First-principles data

crystal & symmetry & theory & electron effective mass m* [mₑ] \\
\hline
monoclinic ordered LiSn₀.₅Ge₀.₅SeS & #8 & BEEF-vdW & 0.53 \\